Calculated properties

## CuAu<sub>2</sub>AsSe<sub>4</sub> (space group I-42m, #121)
r²SCAN results
ΔE<sub>f</sub>: 0.00 eV atom⁻¹

## ZrTiRuN<sub>3</sub> (space group P312, #149)
PET-OMat-S (machine-learned potential) results
ΔE<sub>f</sub>: -0.97 eV atom⁻¹

## TaW<sub>3</sub>Ru<sub>2</sub> (space group Cmmm, #65)
r2SCAN+rVV10 results
remark: doubtful: it includes the strain energy of another functional's geometry
ΔE<sub>f</sub>: 0.06 eV atom⁻¹

## SrPd<sub>2</sub>P<sub>4</sub> (space group I4/mmm, #139)
GGA-PBEsol results
ΔE<sub>f</sub>: -0.68 eV atom⁻¹

## Sr<sub>6</sub>ZrO<sub>8</sub> (space group Fm-3m, #225)
SevenNet-0 (machine-learned potential) results
ΔE<sub>f</sub>: -2.92 eV atom⁻¹

## Au<sub>9</sub>InSb<sub>2</sub> (space group P-3m1, #164)
GGA-PBEsol results
ΔE<sub>f</sub>: 0.00 eV atom⁻¹

## SrRuIrGa2 (space group I-4m2)
SOGGA results
ΔE<sub>f</sub>: -0.32 eV atom⁻¹

## CaPdO<sub>3</sub> (space group P6<sub>3</sub>22, #182)
HSE results
remark: doubtful: it includes the strain energy of another functional's geometry
ΔE<sub>f</sub>: -1.46 eV atom⁻¹